First-principles data

MgHg2Zn2Se5 (I-4m2), Cu substituting for Zn, 1 in 10; r2SCAN meta-GGA; ΔE_sub: 1.71 eV
Cd4SSeTe2 (No. 38), point defect I_{Se}, site fraction 1/4; HSE06 hybrid DFT (remark: doubtful: it includes the strain energy of another functional's geometry); ΔE_sub: 1.23 eV
Be2SrK2F8 (No. 166), point defect Al_{Be}, site fraction 1/8; r2SCAN meta-GGA; ΔE_sub: 3.56 eV
CdCa2AsSb (No. 36), point defect Bi_{Cd}, site fraction 1/6; HSE06 hybrid DFT; ΔE_sub: 2.24 eV
Pt2Ru3 (No. 139), point defect Ga_{Pt}, site fraction 1/10; DFT (PBEsol); ΔE_sub: -0.48 eV
TiCaO3 (No. 74), point defect As_{O} (4-fold site), site fraction 1/24; SevenNet-0 (machine-learned potential); ΔE_sub: 7.64 eV
Zn2Hg2S3Te (No. 6), point defect Br_{Te} (next to 3 Hg and 1 Zn), site fraction 1/4; MACE-MPA-0 (machine-learned potential); ΔE_sub: -0.93 eV
InIr2Sc (No. 123), point defect Pd_{Ir}, site fraction 1/16; DFT (PBEsol); ΔE_sub: -0.42 eV
W5Si3 (C2/c), In substituting for W (6-fold site), 1 in 20; HSE06 hybrid DFT; ΔE_sub: 3.17 eV
Cd2MgSTe2 (No. 156), vanadium replacing cadmium (next to 3 S and 1 Te), site fraction 1/8; HSE06 hybrid DFT (remark: doubtful: it includes the strain energy of another functional's geometry); ΔE_sub: 0.18 eV
Cr7V6 (No. 166), point defect Mo_{V} (15-fold site), site fraction 1/24; DFT (PBEsol); ΔE_sub: -0.07 eV
SnAg2STe2 (No. 8), point defect Bi_{Te}, site fraction 1/12; DFT-LDA (remark: doubtful: it includes the strain energy of another functional's geometry); ΔE_sub: 0.95 eV
Al4Ca (No. 139), point defect Sc_{Ca}, site fraction 1/9; HSE06 hybrid DFT; ΔE_sub: 0.89 eV
Sc3S4 (P-1), Br substituting for S (5-fold site), 1 in 16; DFT (PBEsol); ΔE_sub: 1.13 eV
In3Ni (No. 136), point defect Pb_{In} (6-fold site), site fraction 1/24; r2SCAN meta-GGA; ΔE_sub: 0.66 eV
Sn3HfSe8 (No. 2), point defect S_{Se} (site 1 of 4), site fraction 1/16; r²SCAN+D3(BJ) (remark: doubtful: it includes the strain energy of another functional's geometry); ΔE_sub: -0.39 eV
Au (No. 225), point defect Ir_{Au}, site fraction 1/27; MACE-MPA-0 (machine-learned potential); ΔE_sub: 1.39 eV
Ta3GeN (No. 63), point defect Bi_{Ge}, site fraction 1/6; MACE-MPA-0 (machine-learned potential); ΔE_sub: 2.82 eV
InCu4Ca (No. 216), point defect Ti_{Ca}, site fraction 1/4; SevenNet-l3i5 (machine-learned potential); ΔE_sub: 0.42 eV
ZnAl3 (C2/m), In substituting for Zn, 1 in 9; DFT-LDA (remark: doubtful: it includes the strain energy of another functional's geometry); ΔE_sub: 0.48 eV
ZnNiCu2Te4 (No. 121), point defect Li_{Cu}, site fraction 1/8; PET-OMat-S (machine-learned potential); ΔE_sub: -0.84 eV
AlCo2Si2 (No. 164), point defect Ag_{Co}, site fraction 1/12; rMS-RPBEl (remark: doubtful: it includes the strain energy of another functional's geometry); ΔE_sub: 2.39 eV
PbO2 (No. 62), point defect Nb_{Pb}, site fraction 1/8; PET-OMat-S (machine-learned potential); ΔE_sub: -6.32 eV
Al5Co2 (No. 194), point defect Ga_{Al} (next to 10 Al and 3 Co), site fraction 1/20; SOGGA; ΔE_sub: 0.14 eV
AuNb3N (No. 166), point defect Al_{Au}, site fraction 1/7; DFT (PBEsol); ΔE_sub: 0.20 eV
Sr5Ge3 (No. 140), point defect Sb_{Ge} (9-fold site), site fraction 1/12; DFT (PBEsol) (remark: doubtful: it relaxed to a cell whose proportions differ from the given one's by over 8%); ΔE_sub: -0.81 eV
D022 TaAl3 (I4/mmm), Re substituting for Al (site 1 of 2), 1 in 27; PET-MAD-S 1.6 (machine-learned potential); ΔE_sub: 1.94 eV
Zr5Sb3As (No. 193), point defect P_{Sb}, site fraction 1/12; DFT (PBEsol); ΔE_sub: -0.43 eV
WCl3Br (No. 12), point defect Se_{Br}, site fraction 1/6; PET-OMat-S+D3(BJ) (machine-learned potential); ΔE_sub: 1.10 eV
AlIn7Sb8 (No. 1), point defect Mg_{In} (site 7 of 7), site fraction 1/14; r2SCAN meta-GGA (remark: doubtful); ΔE_sub: -0.03 eV
Sn3GeSi2N8 (No. 160), point defect P_{N} (next to 2 Si and 2 Sn), site fraction 1/16; OFR2 (remark: doubtful: it includes the strain energy of another functional's geometry); ΔE_sub: 2.59 eV
LuO2 (No. 12), point defect Sc_{Lu}, site fraction 1/8; SCAN+rVV10 (remark: doubtful: it includes the strain energy of another functional's geometry); ΔE_sub: 0.19 eV